compound, system, theory, remark, initial-state part of the Zr 3d5/2 shift (relative to Zr bonded to 4 N in gaseous Zr(NMe2)4) [eV]
pristine p(2×2)-reconstructed Si(100) with buckled dimers, "Zr atom (bonded to 4 N, and to 2 Si of the surface) of intact adsorbed Zr(NMe2)4, adsorption density 0.85 nm⁻²", r2SCAN ΔSCF on r2SCAN+rVV10 geometries, not checked against measurements; less sure for a transition metal in a compound, 2.74